Simulation summary

Crystal  Symmetry  Case  Method  Remark  Result
dysprosium oxide (Dy2O3)  Ia-3, cubic  interstitial Cr (Cr_{i})  DD-RSH-CAM  a lower state may be missing; less sure for a partly filled d or f shell; the host's gap may be too wide; this method missed its lab check  transition level above valence band (+4/+3) 0.62 eV; transition level below conduction band (+4/+3) 6.11 eV; transition level above valence band (+3/+2) 3.66 eV; transition level below conduction band (+3/+2) 3.07 eV; transition level above valence band (+2/+1) 5.23 eV; transition level below conduction band (+2/+1) 1.50 eV
Y dopant at the coincident-lattice interphase boundary between Cu(111) and body-centred cubic Ta(110)  -  one solute atom per 0.78 nm², matched at 14:10 surface cells, rotated by 10.2°, Ta strained by 3.1% and -2.7%  PBEsol  not checked against measurements; an idealized interface, with no sites tried inside the Ta  segregation energy from a substitutional site in bulk Cu (negative if bound) (most stable site) -0.53 eV
gas-phase ligand exchange NiCl2 + SiH3N(CH3)2 → Ni(N(CH3)2)Cl + SiH3Cl  -  -  r2SCAN-D4//ωB97X-D3(BJ)  not checked against measurements  reaction enthalpy at 298 K 6.3 kJ/mol
AlMo3  Pm-3n, cubic  Cu substituting for Mo (Cu_{Mo}), rich limits set by the pure elements or spontaneous vacancies, ignoring other compounds  r2SCAN  not checked against measurements  solution energy (Mo-rich, Cu from bulk Cu) 1.81 eV; solution energy (Al-rich, Cu from bulk Cu) 1.47 eV
amorphous In-Ga-O with In:Ga = 1:1  -  Ga atom (bonded to 5 O at 1.85 to 2.07 Å), defect-free, quenched sample 8  HSE06 on r2SCAN geometries  such values missed their lab check; a learned potential made the glass  quadrupole coupling C_Q of ⁷¹Ga -13.4 MHz
reaction SiH3Cl* → SiH3* + Cl* on Ni-terminated δ-Ni2Si(100) (axes b < a < c) precovered with 13.4 Si per nm²  -  1.05 nm² cell  harmonic transition-state theory on RPBE//rev-vdW-DF2  the reactant is unbound in this method, so this means little  log10 of the forward rate constant in s⁻¹ (200 °C) 4.8; log10 of the forward rate constant in s⁻¹ (300 °C) 6.0; log10 of the forward rate constant in s⁻¹ (400 °C) 6.9
interstitial H in the subsurface of Al-terminated θ-CuAl2(001)  -  1.4 H atoms/nm², most stable site up to 2.15 Å deep  r2SCAN+rVV10 on rescaled rev-vdW-DF2 geometries  the same calculation in rev-vdW-DF2 missed its lab check on pure metals  absorption energy (H taken from gaseous ½ H2, negative if exothermic) 0.44 eV; energy relative to H on the surface 0.49 eV
fluorite calcium fluoride  -  O substituting for F (O_{F}), net spin 1 μB at charge 0 and 0 μB at charge -1  DD-r2SCAN  from an extrapolated curve; such values missed their lab check  relaxation energy (charge 0, from the geometry of charge -1) 2.01 eV; Huang Rhys factor (charge 0, from the geometry of charge -1) 50
amorphous In-Ga-O with In:Ga = 1:5  -  Ga atom (bonded to 5 O at 1.90 to 1.98 Å), defect-free, quenched sample 7  HSE06 on r2SCAN geometries  such values missed their lab check; a learned potential made the glass  quadrupole coupling C_Q of ⁷¹Ga 14.2 MHz
amorphous In-Zn oxide (In:Zn = 1:5)  -  Zn atom (with a share of the trapped electrons; neighbours O at 1.97, 2.04 and 2.10 Å; nearest metal Zn at 2.58 Å; 1.64 Å from the defect) at an O vacancy with one H 2.2 Å away (charge -1; as H on metal; the missing O was bonded to 4 Zn; the metals nearest to the vacant site are Zn at 1.6 Å, Zn at 1.6 Å, Zn at 1.9 Å, Zn at 2.3 Å and Zn at 3.4 Å)  HSE06 ΔSCF on r2SCAN geometries  not checked against measurements; a learned potential made the glass; it may ionize in a larger cell; metals trap two of the electrons, and in HSE06 such forms are almost never as stable as charge +1; without the cell's charged background, about 0.2 eV higher per unit of positive charge  core-level Zn 2p binding-energy shift (relative to its element's mean in the defect-free film) -0.15 eV
wurtzite AlN  P63mc  C on N's site next to Ge on Al's site, charge -1, spin 1/2, about Cs symmetry, nucleus: Al with 4 N at 1.86 to 1.92 Å, 3.15 Å from the atom with the most spin  r2SCAN on HSE06 geometries  this charge is never the stable one  quadrupole coupling eQVzz/h of ²⁷Al 4.63 MHz; net spin on the atom (in its Voronoi cell) 0.012 electrons
AlTi2N  P63/mmc, hexagonal  Zn diffusing by the vacancy mechanism, on Al's site, paired with a vacancy of Al  PBEsol on r2SCAN geometries  the same calculation in r2SCAN missed its lab check; diffusion in real samples may be far faster  activation energy of diffusion with equilibrium vacancies (against bulk Al) 3.96 eV
Co50Ta50 in the amorphous state  -  melt-quenched, begun with parallel moments  r2SCAN on PBEsol geometries  this functional tends to overestimate metals' moments; a learned potential made the glass  density of states at the Fermi level 0.83 states/(eV atom)
clean (100) surface of tungsten  -  one impact of a neutral 25 eV He atom, incident along the normal, on a line that passes 1.16 Å from W at the top and 1.63 Å from W at the top, slab at 0 K, depths below the host's highest atom, negative above it  r2SCAN molecular dynamics  one trajectory, not a mean  distance from the projectile to its nearest atom (at 12.8 fs) 1.33 Å; distance from the projectile to its nearest atom (at 15.3 fs) 1.33 Å; distance from the projectile to its nearest atom (at 36 fs) 1.04 Å; distance from the projectile to its nearest atom (at 60.4 fs) 1.54 Å; distance from the projectile to its nearest atom (at 124.9 fs) 1.51 Å; distance from the projectile to its nearest atom (at 247.8 fs) 1.58 Å
Ge(100)-(2×1), with one H on each dimer atom  -  etch step (*Ge)GeF3 → *GeF + GeF2(g) (GeF2 leaving; once the site has reacted with 2 HF), 1.28 nm² cell  RPBE//r2SCAN+rVV10  r2SCAN+rVV10 missed its lab check on desorption; may include the relief of strain in an etched pit  reaction energy (to the separated products) 0.17 eV
splitting of an adsorbed H2 molecule into 2 H adatoms on I-precovered Ir(111), I coverage 5.8 nm⁻²  -  1.03 nm² cell  r2SCAN+rVV10//rev-vdW-DF2  the same calculation in rev-vdW-DF2 missed its lab check on clean surfaces' barriers; no saddle, as the path falls straight to the products; the top lies below the separated reactants or products  energy of the proposed path's top above the separately adsorbed products 0.86 eV; energy of the proposed path's top relative to the gas-phase reactant -0.34 eV
cubic SrTiO3  Pm-3m  Ba on Ti's site  r2SCAN  -  Bader charge of the Ba atom (defect charge 0) 1.48 e; Bader charge of the Ba atom (defect charge -2) 1.46 e
amorphous Ga-Zn oxide (Ga:Zn = 2:1)  -  O atom (bonded to 2 Ga and 1 Zn at 1.83 to 1.95 Å) (the 3rd highest in coupling of 4 such), defect-free, quenched sample 6  r2SCAN  such values missed their lab check; a learned potential made the glass  quadrupole coupling C_Q of ¹⁷O 5.27 MHz; field-gradient asymmetry η 0.62
Si monovacancy near the interface between Si3N4 and Si(001)  -  9.3 Å into the Si from interface 1, at a site bonded to 4 Si, Fermi level at the VBM of Si, against Si  r2SCAN  one site in one model; the defect moves or rebonds away from this site; not checked against measurements  formation energy (charge -1) 4.29 eV
single W adatom on Mo(110) with Mg in a quarter of its top layer  -  -  r2SCAN+rVV10  not checked against measurements; the added element's arrangement is assumed  hopping diffusion barrier in the easiest direction 2.335 eV; barrier for exchange with a surface atom 2.188 eV
cubic yttrium oxide  Ia-3, cubic  H-vacancy pair (H_{i}–V_{O}), charge -1, C1 symmetry, local vibrational mode: the highest of 3  HSE06 at r2SCAN's lattice  -  harmonic wavenumber 1134 cm-1
alpha-Al2O3  R-3c  V on Al's site, charge +2, no free-carrier scattering, 1e20 defects/cm³  r2SCAN + T-matrix and Boltzmann transport  this method missed its lab check on dopants that give free carriers; the defect's scattering is probably a little low  lattice thermal conductivity at 300 K (perpendicular to c) 31.9 W/(m K); lattice thermal conductivity at 300 K (along c) 33.3 W/(m K)
WN  Pm-3m  dissolved Pt, rich limits set by the pure elements or spontaneous vacancies, ignoring other compounds  RPBE on r2SCAN geometries  not checked against measurements  equilibrium activation energy of diffusion as an interstitial, from its most stable site (W-rich) 4.64 eV; equilibrium activation energy of diffusion as an interstitial, from its most stable site (N-rich) 5.11 eV
near-surface S diffusion into the Si-terminated TaSi2(10-12) slab  -  1.0 S atoms/nm², from its most stable site on the surface to that up to 2.15 Å deep  rev-vdW-DF2  not checked against measurements; a lower route may have been missed  overall barrier (without zero-point energy) 5.87 eV; zero-point correction to the barrier -0.01 eV; rate prefactor (300 °C) 4e+12 s⁻¹